Calculated properties

Task: estimate the r2SCAN+rVV10 result for the reaction O-Hf(MeCp)2(OMe)* + O3 → O-Hf(MeCp)(OMe)(MeCpO3)* (oxidant's insertion; following O-H* + Hf(MeCp)2Me(OMe) → O-Hf(MeCp)2(OMe)* + CH4; the grafted Hf is bonded to one O of the surface) on alpha-cristobalite SiO2 (101) surface, single silanol coverage 4.9 /nm² (1.63 nm² slab cell) (remark: not checked against measurements; one determinant describes ozone poorly).
Answer: activation energy from an intermediate 0.10 eV, relative energy of the transition state (zero = separated reactants) -0.62 eV, activation energy for the back reaction 0.43 eV and overall reaction barrier, maximum energy rise from any state to a subsequent state 0.10 eV